Simulation summary

At the rev-vdW-DF2 level, the reaction Al(EtCp)Cl2* → Al(EtCp)Cl* + Cl* on Al/Ni-terminated NiAl(110) shows a TS Al···Cl distance (bond cleavage) of 3.31 Å, a modulus of the imaginary harmonic frequency of the transition structure on a rigid slab of 28 1/cm, a net Bader charge of the adsorbate at the transition state of -0.43 e and a zero-point vibrational energy correction to the forward reaction barrier of -0.01 eV.